DFT results

At the DFT-PBE level, Sn3P4 (space group P63/m) shows a softest optical mode frequency at q = 0 (negative if unstable) of -145.8 1/cm.